First-principles data

Formula; Symmetry; Functional; Remark; K0 [GPa]
YTi₂Co₂; I4/mmm; SevenNet-0 (machine-learned potential); doubtful: it relaxed to a cell whose proportions differ from the given one's by over 8%; 126